{"compound": "GeSeSn₂Te₂(112̄0) surface", "space_group": "P3m1, no. 156", "system": "film thickness 8.5 Å", "method": "revPBE", "remark": "doubtful: it includes the strain energy of another functional's geometry", "surface energy σ [J/m2]": 0.1}
{"compound": "MgSiO₃ (magnesium metasilicate)", "space_group": "C2/m, no. 12", "system": "(001) surface plane, film thickness 16.7 Å", "method": "rigid-ion Morse (force field)", "surface energy σ [J/m2]": 1.6}